Simulation summary

With r²SCAN on r²SCAN+rVV10 geometries, we obtain for a surface Ga atom (bonded to 4 O; 1.6 Å below the adsorbate-free surface's top heavy atom) beside the adsorbed product of the step O-H* + O-GaMe2* → (O)2GaMe* + CH4 (earlier: GaMe3 binds at O-H and loses Me as CH4) on amorphous InGaZnO4 with 6.9 OH per nm² (coverage 0.86 per nm²) (remark: one small patch, and a learned potential made the glass; the surface is metastable, as it has a lower form; the product may have lower forms) a Ga Bader charge (ground state) of 1.89 e and a q_Bader(Ga) with the core hole (hole charge included) of 2.28 e.
Calculations on a substitutional gold impurity at the gallium site (Au_Ga) in gallium(III) nitride (GaN) (charge -2, atom: Ga with 4 N at 1.87 to 1.98 Å, 3.2 Å from the defect) with r2SCAN meta-GGA yield a net Bader charge on Ga in the ground state of 1.62 e and a change in Ga Bader charge relative to the perfect crystal of 0.01 e.
With r2SCAN meta-GGA, we obtain for a hydrogen–carbon defect pair (H_i–C_O) in β-gallia (No. 12) (charge +3, on the O site with 3 Ga at 1.84 to 1.94 Å, atom: Ga with 3 O at 1.83 to 1.89 Å and 1 C at 2.00 Å, 2.0 Å from the defect) a net Bader charge on Ga in the ground state of 1.72 e and a change in Ga Bader charge relative to the perfect crystal of -0.19 e.
Calculations on a surface Ga atom (bonded to O and 3 As; 1.4 Å below the surface's top heavy atom; one of 6 alike) of GaAs(110), with one OH on each top Ga and one H on each top As with r²SCAN on r²SCAN+rVV10 geometries (remark: the surface is metastable, as it has a lower form) yield a Ga Bader charge (ground state) of 1.10 e and a q_Bader(Ga) with the core hole (hole charge included) of 1.12 e.